Computed values

According to r2SCAN+rVV10, HgZn2Te3 (Cc) has a ρ_calc of 6.55 g/cm³, an energy above the lowest-energy combination of other phases of 4 meV per atom and a cohesive energy Ec of 2.32 eV/atom.

At the r2SCAN level, ThMoSi2 (Pnma) shows a ρ_calc of 8.35 g/cm³, an energy above the lowest-energy combination of other phases of -29 meV per atom, a cohesive energy Ec of 5.82 eV/atom and a density of states at the Fermi level of 0.40 per eV per atom.

According to r2SCAN+U, CuMgP2O7 (#2) has a ρ_calc of 3.69 g/cm³ and an energy above the lowest-energy combination of other phases of -12 meV per atom.

According to PBEsol, L11 NiCu (#166) has a ρ_calc of 9.44 g/cm³, an energy above the lowest-energy combination of other phases of 11 meV per atom and a density of states at the Fermi level of 0.78 per eV per atom.

At the r2SCAN+U level, CoNb2(P2O7)3 (P21/c) shows a ρ_calc of 3.19 g/cm³ and an energy above the lowest-energy combination of other phases of -15 meV per atom.

According to r2SCAN, MoRu7 (#187) has a ρ_calc of 12.15 g/cm³, an energy above the lowest-energy combination of other phases of -11 meV per atom, a cohesive energy Ec of 6.25 eV/atom and a density of states at the Fermi level of 0.75 per eV per atom.

At the r2SCAN+rVV10 level, SrLaPd (#63) shows a ρ_calc of 5.34 g/cm³, an energy above the lowest-energy combination of other phases of 42 meV per atom, a cohesive energy Ec of 4.03 eV/atom and a density of states at the Fermi level of 0.88 per eV per atom.

According to r2SCAN, BaPd3P2 (#12) has a ρ_calc of 7.33 g/cm³, an energy above the lowest-energy combination of other phases of 46 meV per atom, a cohesive energy Ec of 4.30 eV/atom and a density of states at the Fermi level of 0.51 per eV per atom.

According to r2SCAN+U+rVV10, BaCuB2O5 (#5) has a ρ_calc of 4.34 g/cm³ and an energy above the lowest-energy combination of other phases of 27 meV per atom.

At the r2SCAN level, Ag3Cl2F (I4/mmm) shows a ρ_calc of 5.94 g/cm³, an energy above the lowest-energy combination of other phases of 15 meV per atom and a cohesive energy Ec of 2.81 eV/atom.

According to r2SCAN, monoclinic PdSe2 has a ρ_calc of 6.96 g/cm³, an energy above the lowest-energy combination of other phases of -36 meV per atom and a cohesive energy Ec of 3.37 eV/atom. Measurements on PdSe2 (distorted pyrite-type orthorhombic, Pbca) find a density of 6.77 g/cm³.

At the r2SCAN level, Mo3B2 (#127) shows a ρ_calc of 9.04 g/cm³, an energy above the lowest-energy combination of other phases of 19 meV per atom, a cohesive energy Ec of 6.24 eV/atom and a density of states at the Fermi level of 0.47 per eV per atom. Experiment gives Mo3B2 (P4/mbm) a density of 9 g/cm³ (tetragonal).

According to r2SCAN, Ta2Mn (I4/mmm) has a ρ_calc of 14.89 g/cm³, an energy above the lowest-energy combination of other phases of 18 meV per atom, a cohesive energy Ec of 6.45 eV/atom and a density of states at the Fermi level of 0.35 per eV per atom.

At the r2SCAN+rVV10 level, chalcopyrite LiInTe2 shows a ρ_calc of 4.79 g/cm³, an energy above the lowest-energy combination of other phases of -31 meV per atom and a cohesive energy Ec of 3.07 eV/atom. Experiment gives LiInTe2 (I-42d) a density of 4.87 g/cm³ (tetragonal).

According to r2SCAN, OsAl (#221) has a ρ_calc of 13.40 g/cm³, an energy above the lowest-energy combination of other phases of 30 meV per atom, a cohesive energy Ec of 6.30 eV/atom and a density of states at the Fermi level of 0.62 per eV per atom. Experimentally, it has a density of 13.288 g/cm³ (X-ray).

At the r2SCAN level, Mn4Co8GaSi3 (#166) shows a ρ_calc of 7.97 g/cm³, an energy above the lowest-energy combination of other phases of 0 meV per atom, a cohesive energy Ec of 4.65 eV/atom and a density of states at the Fermi level of 0.36 per eV per atom.

According to r2SCAN, GdHg3 (#194) has a ρ_calc of 13.23 g/cm³, an energy above the lowest-energy combination of other phases of -34 meV per atom, a cohesive energy Ec of 1.76 eV/atom and a density of states at the Fermi level of 0.48 per eV per atom.

At the r2SCAN+rVV10 level, HgZn2S3 (#43) shows a ρ_calc of 5.59 g/cm³, an energy above the lowest-energy combination of other phases of 22 meV per atom and a cohesive energy Ec of 2.93 eV/atom.

According to r2SCAN+rVV10, RbLiTe (#129) has a ρ_calc of 3.83 g/cm³, an energy above the lowest-energy combination of other phases of -65 meV per atom and a cohesive energy Ec of 2.90 eV/atom.

At the r2SCAN+rVV10 level, Rb2S3 (#36) shows a ρ_calc of 3.01 g/cm³, an energy above the lowest-energy combination of other phases of -43 meV per atom and a cohesive energy Ec of 3.15 eV/atom. In the lab, it shows a density of 2.68 g/cm³.

At the r2SCAN+U level, Ba3Fe2O6 (I4/mmm) shows a ρ_calc of 5.98 g/cm³ and an energy above the lowest-energy combination of other phases of -14 meV per atom.

According to r2SCAN, La12Ni6Te (Im-3) has a ρ_calc of 6.56 g/cm³, an energy above the lowest-energy combination of other phases of 25 meV per atom, a cohesive energy Ec of 4.43 eV/atom and a density of states at the Fermi level of 1.25 per eV per atom.

According to r2SCAN, Sc2IrGe2 (#12) has a ρ_calc of 7.83 g/cm³, an energy above the lowest-energy combination of other phases of 25 meV per atom, a cohesive energy Ec of 5.54 eV/atom and a density of states at the Fermi level of 0.41 per eV per atom.

According to r2SCAN, TlFe(BO3)2 (#148) has a ρ_calc of 6.16 g/cm³, an energy above the lowest-energy combination of other phases of -2 meV per atom and a cohesive energy Ec of 5.53 eV/atom.